Calculated properties

Crystal; Space group; Case; Functional; Remark; Result
RbKAl2Br8; Cmmm; -; PBEsol; -; hole conductivity effective mass (directional harmonic mean) 2.412 m₀
wurtzite MgO; -; sheared by +1.8% between the [11̄00] and [0001] axes; PBEsol+D3; -; hole conductivity effective mass (directional harmonic mean) 0.826 m₀
Li₂TaAsO₆; No. 146; -; GLLB-SC; -; hole conductivity effective mass (directional harmonic mean) 2.936 m₀
BVO₄; No. 82; +1.6% axial strain in the [110] direction; r2SCAN; -; hole conductivity effective mass (directional harmonic mean) 2.174 m₀
BaCdAsF; No. 129; +1% axial strain in the [001] direction; PBEsol; -; "hole conductivity effective mass (directional harmonic mean) 0.348 m₀; energy relative to the unstrained structure 0.232 meV per atom; axial stress under uniaxial loading (tensile positive) 0.435 GPa"
tetragonal Ruddlesden-Popper Sr3Hf2O7; I4/mmm; +1% uniaxial strain along [110]; PBEsol; -; "hole conductivity effective mass (directional harmonic mean) 1.354 m₀; energy relative to the unstrained structure 0.828 meV per atom; axial stress under uniaxial loading (tensile positive) 1.951 GPa"
GaTaO₄; No. 141; -; PBEsol; doubtful; hole conductivity effective mass (directional harmonic mean) 0.963 m₀
ZnSiN₂; No. 160; -; r2SCAN; -; hole conductivity effective mass (directional harmonic mean) 0.636 m₀